Compound, Symmetry, System, Method, Result
Al₅N₃PAs, R3m, at 15 GPa, r2SCAN, lattice constant a 3.027 angstrom; length of lattice vector c 47.01 angstrom; density 3.777 g/cm³; mean NN distance 1.998 angstrom; min. P–1NN distance 2.229 angstrom; maximum distance from P to its first-shell neighbors 2.399 angstrom
NbRu₂Zn, Fm-3m, -, MACE-MPA-0 (machine-learned potential), mean atomic volume 15.1 Å³ per atom